When a Rh substitutional (RhSi) in diamond cubic elemental silicon (Fd-3m) (net charge -1 e) is calculated with r²SCAN (remark: such values missed their lab check; one k-point can split like atoms by about 0.3 eV; the frozen core may make Si's shifts 10 to 20% too large), the initial-state Si 2p core-level shift (CLS, binding-energy scale) from the perfect lattice for one atom in the shell 2.3 Å from the defect center, ranked 3rd of the shell's 3 site classes by decreasing value is -0.93 eV, the initial-state Si 2p core-level shift (ΔBE) from pristine bulk for one atom in the shell 2.3 Å from the defect center, ranked 2nd of the shell's 3 site classes by decreasing value is -0.64 eV, the average Si 2p BE shift vs. the defect-free crystal in the initial-state approximation (2 atoms 2.3 Å from the defect centre, highest-valued of 3 groups at this distance) is -0.19 eV, the initial-state ΔEB(Si 2p) w.r.t. perfect crystal (avg. of 2 atoms at r = 3.6 Å from defect center, lower-valued of 2 site types at this r) is -0.33 eV, the silicon 2p initial-state chemical shift in binding energy, referenced to the perfect lattice and averaged over the 2 atoms in the higher-valued of 2 distinct sets lying 3.6 Å from the centre of the defect is -0.24 eV and the initial-state Si 2p core-level shift (CLS) in binding energy vs. pristine bulk, mean over 2 atoms 3.8 Å from the defect centre is -0.25 eV. We ran r²SCAN on the C-Cu pair (C_{O}–Cu_{i}) in α-quartz silicon dioxide (P3221) (net charge -1 e) (remark: such values missed their lab check) and found that its initial-state ΔBE(Si 2p) vs. defect-free crystal (single atom at r = 0.7 Å from defect center) is -1.40 eV, its initial-state ΔBE(O 1s) vs. defect-free crystal (single atom at r = 1.2 Å from defect center) is 0.03 eV, its initial-state ΔBE(O 1s) vs. defect-free crystal (single atom at r = 1.6 Å from defect center) is -1.03 eV, its initial-state ΔBE(O 1s) vs. defect-free crystal (single atom at r = 1.8 Å from defect center) is -0.95 eV, its initial-state ΔBE(O 1s) vs. defect-free crystal (single atom at r = 3.2 Å from defect center) is -2.42 eV and its initial-state ΔBE(O 1s) vs. defect-free crystal (single atom at r = 3.4 Å from defect center) is -0.92 eV. When an O interstitial defect (O_{i}) in 4H-carborundum (P63mc) (polytype 4H, defect charge 0, C position with 4-fold Si coordination at 1.88-1.90 Å) is calculated with r²SCAN (remark: such values missed their lab check; the frozen core may make Si's shifts 10 to 20% too large), the initial-state ΔBE(Si 2p) vs. defect-free crystal (single atom at r = 1.6 Å from defect center) is 0.06 eV, the initial-state ΔBE(Si 2p) vs. defect-free crystal (single atom at r = 2.0 Å from defect center) is 0.08 eV, the initial-state Si 2p core-level shift (CLS) in binding energy vs. pristine bulk, mean over 2 atoms 2.7 Å from the defect centre is -0.24 eV, the initial-state Si 2p core-level shift (CLS) in binding energy vs. pristine bulk, mean over 2 atoms 2.8 Å from the defect centre is 0.03 eV, the initial-state ΔBE(Si 2p) vs. defect-free crystal (single atom at r = 3.3 Å from defect center) is 0.10 eV and the initial-state ΔBE(Si 2p) vs. defect-free crystal (single atom at r = 4.0 Å from defect center) is -0.23 eV. We ran r²SCAN on Mg on Si's site next to a vacancy of N in β-Si3N4 (P63/m) (charge +1, on the N site with 3 Si at 1.73 Å) (remark: such values missed their lab check; the frozen core may make Si's shifts 10 to 20% too large) and found that its initial-state ΔEB(Si 2p) w.r.t. perfect crystal (avg. of 2 atoms at r = 3.0 Å from defect center, lower-valued of 2 site types at this r) is -0.20 eV and its silicon 2p initial-state chemical shift in binding energy, referenced to the perfect lattice and averaged over the 2 atoms in the higher-valued of 2 distinct sets lying 3.0 Å from the centre of the defect is 1.52 eV.